Calculated properties

crystal; functional; remark; result
MoSb on amorphous HfO2; r2SCAN meta-GGA; a learned potential made the glass; "work function of the parted electrode 4.492 eV; unrelaxed work of separation 0.266 J/m²"
V3Mn on a-ZrO2; r2SCAN meta-GGA; a learned potential made the glass; "work function of the parted electrode 3.904 eV; unrelaxed work of separation 3.638 J/m²"
W3Mo on a-ZrO2; r2SCAN meta-GGA; a learned potential made the glass; "work function of the parted electrode 4.217 eV; unrelaxed work of separation 3.148 J/m²"
largely disordered Hf3Cu on a-HfO2; r2SCAN meta-GGA; a learned potential made the glass; "work function of the parted electrode 3.658 eV; unrelaxed work of separation 3.806 J/m²"
WZr on a-Al2O3; r2SCAN meta-GGA; a learned potential made the glass; "work function of the parted electrode 3.323 eV; unrelaxed work of separation 3.356 J/m²"
crystalline Tc on a-ZrO2, interfacial oxygen 7 nm⁻²; r2SCAN meta-GGA; a learned potential made the glass; "work function of the parted electrode 5.901 eV; unrelaxed work of separation 2.464 J/m²"
crystalline Mo3TaN4 on amorphous HfO2; r2SCAN meta-GGA; a learned potential made the glass; "work function of the parted electrode 3.616 eV; unrelaxed work of separation 2.323 J/m²"
largely disordered Ti3Ni on a-ZrO2, interfacial oxygen 4.5 nm⁻²; r2SCAN meta-GGA; a learned potential made the glass; work function of the parted electrode 3.647 eV
Mo on a-HfSiO4; r2SCAN meta-GGA; a learned potential made the glass; "work function of the parted electrode 3.942 eV; unrelaxed work of separation 1.586 J/m²"
largely disordered Zr3Pt on a-HfO2, interfacial oxygen 2 nm⁻²; r2SCAN meta-GGA; a learned potential made the glass; "work function of the parted electrode 3.594 eV; unrelaxed work of separation 4.198 J/m²"
MoSi on a-Al2O3; r2SCAN meta-GGA; a learned potential made the glass; "work function of the parted electrode 4.425 eV; unrelaxed work of separation 1.087 J/m²"
crystalline ZrN on a-HfSiO4, interfacial oxygen 4.5 nm⁻²; r2SCAN meta-GGA; a learned potential made the glass; work function of the parted electrode 4.375 eV